Formula, System, Method, Remark, Result
reaction Hf(N(CH3)2)3(NH)* + H* → Hf(N(CH3)2)2(NH)* + HN(CH3)2* on Hf/N-terminated HfN(100), -, rev-vdW-DF2, this method puts whole depositions too far uphill, "reaction energy E_rxn, non-interacting separate adsorbates 0.92 eV"
reaction IrCp(CO)2* + O* → Ir(CO)2* + cyclo[CH(O)CHCHCHCH]* on Ir(100), -, optB88-vdW//rev-vdW-DF2, "this method puts whole depositions too far uphill; an adsorbate's ring lies on the surface, and has nearly left its metal", "reaction energy E_rxn, non-interacting separate adsorbates 0.07 eV"
the reaction AlH(N(CH3)2)* → Al(N(CH3)2)* + H* on Al-terminated NiAl(100), -, RPBE//rev-vdW-DF2, this method puts whole depositions too far uphill, "reaction energy E_rxn, non-interacting separate adsorbates -0.16 eV"
reaction AlCpCl2* → AlCpCl* + Cl* on Al-terminated Ni2Al3(10-11), -, RPBE//rev-vdW-DF2, this method puts whole depositions too far uphill, "reaction energy E_rxn, non-interacting separate adsorbates 0.11 eV"
non-crystalline Al2O3 bearing 7.2 fluorine atoms per nm², "etch step HCl(g) → Cl (on 1 Al) + H (on 1 O), with the surface's O-Al and O-Al parted (HCl splitting its H-Cl bond, starting over Al and O), A_cell = 1.11 nm²", rev-vdW-DF2//r2SCAN+rVV10, "not checked against measurements; a surface atom is also pulled from its site; one patch of a glass that a learned potential made; the surface is metastable, as it has a lower form", E(product) − E(separated reactants) -1.11 eV
amorphous ZrO2, "reaction Zr-O + H2S → Zr-SH + H-O of one molecule with one Zr-O bond, at one 2.18 Å bond picked as typical, with the attacked Zr bonded to 7 O, and the leaving O to 3 Zr at angles of 102° and 103° to the bond", r2SCAN on r2SCAN+rVV10 geometries, the same calculation in r2SCAN+rVV10 missed its lab check on reaction energies; a learned potential made the glass; other bonds change too; the search is unsure in glasses with a metal; the attacked bond doesn't fully break, "reaction energy ΔE referenced to the isolated molecule and the bare glass, negative if favorable 2.21 eV"
(10-14) surface of NiCl2, "ligand transfer Cl* + Sn(acac)2 → acac* + SnCl(acac), which hands acac to a top Ni atom (originally bonded to 5 Cl), 1.44 nm² slab cell", ωB97M-V//r2SCAN+rVV10, not checked against measurements, reaction energy from the separated reactants to the separated products -0.34 eV
reaction Sc(MeCp)2* → Sc(MeCp)* + (MeCp)* on Sc/Si-terminated ScSi(010) (axes c < a < b), -, rev-vdW-DF2, this method puts whole depositions too far uphill, "reaction energy E_rxn, non-interacting separate adsorbates 0.76 eV"
a-SiO_x with x = 1.75 (simulation cell: Si40O70), "reaction Si-Si + NH3 → Si-NH2 + H-Si of one molecule with one Si-Si bond, cleaving one typical 2.35 Å bond, attacked Si center with 3 O and 1 Si ligands, leaving Si with 3 O and 1 Si, angles to the bond at the leaving atom 102°, 103° and 132°", r2SCAN on r2SCAN+rVV10 geometries, the same calculation in r2SCAN+rVV10 missed its lab check on reaction energies; the glass is a bond-switching model; other bonds change too, "reaction energy ΔE referenced to the isolated molecule and the bare glass, negative if favorable 0.26 eV"
"Si(111), with one F on each top Si atom", "etch step (*Si)2SiF2 + Cl(g) → (*Si)SiClF2 + *Si• (Cl• breaking the Si-Si back bond; once the site has reacted with 1 F2), 1.15 nm² cell", HSE06-D3(BJ)//r2SCAN+rVV10 with a ωB97M-V cluster correction, not checked against measurements; an adsorbed atom starts beneath the surface; its electronic state is in doubt; without the halogen atom's spin-orbit coupling, E(product) − E(separated reactants) -2.26 eV
La2Hf2O7 in the amorphous state, "reaction La-O + H2O → La-OH + H-O of one molecule with one La-O bond, one 2.42 Å bond, chosen for its low-lying saddle point, between the attacked La (bonded to 6 O) and the leaving O (bonded to 1 Hf and 2 La, at 104° and 131° to the bond)", rev-vdW-DF2 on r2SCAN+rVV10 geometries, the same calculation in r2SCAN+rVV10 missed its lab check on reaction energies; a learned potential made the glass; other bonds change too; the search is unsure in glasses with a metal; the attacked bond doesn't fully break; the energy may include a settling of the glass, "reaction energy ΔE referenced to the isolated molecule and the bare glass, negative if favorable -1.08 eV"
breakdown of SiCl2CH3 already adsorbed on tungsten (110) into CH3* and SiCl2*, -, RPBE//rev-vdW-DF2, not checked against measurements, "reaction energy E_rxn, non-interacting separate adsorbates 0.19 eV"